Computed values

TASK run on missing O atom near the interface of amorphous SiO2 with amorphous InGaZnO4, 0.3 Å into the amorphous SiO2 from interface 1 (remark: one site in one model; a nearby site is lower; a lower state of another sort isn't counted; the same calculation in HSE06 missed its lab check) finished: transition level above valence band of amorphous InGaZnO4 (+2/0) = 1.91 eV